Formula & System & Functional & Remark & Lowest segregation energy E$_{seg}$,min with respect to the most stable solute site in bulk Cu (negative if bound) [eV] \\
\hline
zinc impurity at a Σ13 (320)/[001] symmetric tilt grain boundary in face-centered cubic copper & segregant areal density 1.45 nm^-2 & PBEsol & the same calculation in r2SCAN missed its lab check & -0.19 \\